First-principles data

Within r2SCAN, Zr<sub>2</sub>TiN in P6<sub>3</sub>/mmc, #194 is found to have an atomic volume of 17 Å^3/atom.
Within r2SCAN, Al<sub>6</sub>PAs<sub>5</sub> in C2, #5 is found to have an atomic volume of 22 Å^3/atom.
TaSiTe in P4/nmm, #129 was studied in rVV10, where its atomic volume equals 22 Å^3/atom.
Within PBEsol, CuGeAsSe in R3m, #160 is found to have an atomic volume of 21 Å^3/atom.
CrCo4Rh4 in Cm was studied in PBEsol (remark: doubtful), where its atomic volume equals 12 Å^3/atom.
Y<sub>3</sub>Ir<sub>2</sub>NiAl<sub>3</sub> in P-62m, #189 was studied in PBEsol, where its atomic volume equals 18 Å^3/atom.
Within r²SCAN+rVV10, Fe6ZrGe4 in R-3m (remark: not the ground state) is found to have an atomic volume of 14 Å^3/atom.
Within PBEsol, K<sub>2</sub>PdS<sub>2</sub> in Immm, #71 is found to have an atomic volume of 24 Å^3/atom.
Rh<sub>4</sub>Ni<sub>3</sub>PtGe<sub>4</sub> in P-43m, #215 was studied in PET-OMat-S (machine-learned potential), where its atomic volume equals 15 Å^3/atom.
Within PBEsol, Ba<sub>3</sub>Mg<sub>4</sub>Au<sub>4</sub> in Immm, #71 is found to have an atomic volume of 26 Å^3/atom.
BaPtSn<sub>3</sub> in Fmm2, #42 was studied in r2SCAN, where its atomic volume equals 27 Å^3/atom.
Zn6S5Se in R3 was studied in PBEsol, where its atomic volume equals 20 Å^3/atom.
LaPbO2Cl in P21/m was studied in PBEsol+D3, where its atomic volume equals 22 Å^3/atom.
Within PBEsol, Mg<sub>2</sub>RuIrZn<sub>2</sub> in Pm, #6 is found to have an atomic volume of 15 Å^3/atom.
Ti<sub>2</sub>Al in P-62m, #189 was studied in r²SCAN+D3(BJ)-ATM, where its atomic volume equals 16 Å^3/atom.
MnPd2Au3Ni6 in Pmm2 was studied in PBEsol, where its atomic volume equals 13 Å^3/atom.
Within r²SCAN+D3(BJ), ZrSe<sub>5</sub> in Cmcm, #63 is found to have an atomic volume of 26 Å^3/atom.
rock salt SrTe was studied in rev-vdW-DF2, where its atomic volume equals 37 Å^3/atom.
Ti<sub>5</sub>NbCo<sub>4</sub> in P4/mmm, #123 was studied in PET-OMat-S (machine-learned potential), where its atomic volume equals 14 Å^3/atom.
Within SevenNet-l3i5+D3(BJ) (machine-learned potential), ordered W<sub>0.5</sub>Mo<sub>0.5</sub>SSe in C2/m, #12 is found to have an atomic volume of 18 Å^3/atom.
Within r2SCAN, NbPd<sub>5</sub>Ag<sub>2</sub> in Fmmm, #69 is found to have an atomic volume of 16 Å^3/atom.
TiWCo<sub>5</sub>RuAl<sub>4</sub> in Pmmm, #47 was studied in PET-OMat-S (machine-learned potential), where its atomic volume equals 13 Å^3/atom.
Within r²SCAN+D3(BJ), ordered Ni<sub>5</sub>AsTe<sub>0.5</sub>Se<sub>1.5</sub> in Amm2, #38 is found to have an atomic volume of 15 Å^3/atom.
Within PET-OMAD-S (machine-learned potential), ordered Mg<sub>0.2</sub>Hg<sub>0.4</sub>Zn<sub>0.4</sub>Te in R3m, #160 is found to have an atomic volume of 32 Å^3/atom.